First-principles data

rev-vdW-DF2//r2SCAN+rVV10 run on bare GaAs (001) face with the α variant of the centered 4×4 reconstruction, neutral C atom on As's site, 1.28 nm² cell (remark: r2SCAN+rVV10 missed its lab check; may include the trapping of the dopant's carrier) finished: segregation energy from the eighth atomic layer to the top atomic layer (negative if favourable) = 0.60 eV, segregation energy from the eighth atomic layer to the second atomic layer (a fourfold site) (negative if favourable) = -0.07 eV, segregation energy from the eighth atomic layer to the second atomic layer (a fourfold site next to two anions) (negative if favourable) = 0.32 eV, segregation energy from the eighth atomic layer to the second atomic layer (a threefold site) (negative if favourable) = 0.72 eV, segregation energy from the eighth atomic layer to the second atomic layer (a threefold site next to one anion) (negative if favourable) = 0.43 eV, segregation energy from the eighth atomic layer to the fourth atomic layer (negative if favourable) = -0.27 eV
RPBE//r2SCAN+rVV10 run on clean GaAs(001) with the c(4×4)β reconstruction, neutral Sb atom on As's site, 1.28 nm² cell (remark: r2SCAN+rVV10 missed its lab check) finished: segregation energy from the eighth atomic layer to the top atomic layer (negative if favourable) = -0.77 eV, segregation energy from the eighth atomic layer to the second atomic layer (a fourfold site next to two anions) (negative if favourable) = -0.36 eV, segregation energy from the eighth atomic layer to the second atomic layer (a threefold site next to one anion) (negative if favourable) = -0.46 eV, segregation energy from the eighth atomic layer to the fourth atomic layer (negative if favourable) = -0.17 eV, segregation energy from the eighth atomic layer to the sixth atomic layer (negative if favourable) = 0.02 eV
HSE06-D3(BJ)//r2SCAN+rVV10 run on hydrogen-covered silicon (111) surface, neutral Sb atom on Si's site, 1.15 nm² cell (remark: r2SCAN+rVV10 missed its lab check) finished: segregation energy from the eighth atomic layer to the top atomic layer (negative if favourable) = 0.51 eV, segregation energy from the eighth atomic layer to the second atomic layer (negative if favourable) = 0.17 eV, segregation energy from the eighth atomic layer to the third atomic layer (negative if favourable) = 0.04 eV, segregation energy from the eighth atomic layer to the fourth atomic layer (negative if favourable) = 0.03 eV, segregation energy from the eighth atomic layer to the top atomic layer, with that site's H gone to the gas as ½ H2 (negative if favourable) = -0.85 eV
r2SCAN+rVV10 run on hydrogen-covered silicon (111) surface, neutral As atom on Si's site, 1.15 nm² cell (remark: this method missed its lab check) finished: segregation energy from the eighth atomic layer to the top atomic layer (negative if favourable) = 0.38 eV, segregation energy from the eighth atomic layer to the second atomic layer (negative if favourable) = 0.06 eV, segregation energy from the eighth atomic layer to the third atomic layer (negative if favourable) = 0.06 eV, segregation energy from the eighth atomic layer to the fourth atomic layer (negative if favourable) = 0.02 eV, segregation energy from the eighth atomic layer to the top atomic layer, with that site's H gone to the gas as ½ H2 (negative if favourable) = -0.70 eV
HSE06-D3(BJ)//r2SCAN+rVV10 run on H-covered diamond(111), neutral Ge atom on C's site, 0.88 nm² cell (remark: r2SCAN+rVV10 missed its lab check) finished: segregation energy from the eighth atomic layer to the top atomic layer (negative if favourable) = -2.57 eV, segregation energy from the eighth atomic layer to the second atomic layer (negative if favourable) = -1.81 eV, segregation energy from the eighth atomic layer to the third atomic layer (negative if favourable) = -0.71 eV, segregation energy from the eighth atomic layer to the fourth atomic layer (negative if favourable) = -0.12 eV